Calculations on an isolated slab with 6 metal-atom layers built from bulk P21/c Hf0.5Zr0.5O2 in the (001) orientation (2 HF adsorbed on each side of the slab per 27 Å² cell, alternating Hf and Zr cation planes) with r2SCAN+rVV10 (remark: not checked against measurements; sensitive to the arrangement of H) yield an average bond length of 2-fold cation-coordinated OH at the termination with the higher vacuum level of 2.11 angstrom and an avg. Bader charge of 2-fold cation-coordinated OH on the slab face with higher E_vac of -0.64 e.